Calculated properties

Mn at the Σ7 (321)[-111] symmetric tilt grain boundary in fcc Cu, substituting on the most compressed Cu site, one solute atom per 0.96 nm²; r2SCAN (remark: this method missed its lab check); solute binding energy relative to a substitutional site in bulk Cu, negative if bound 0.26 eV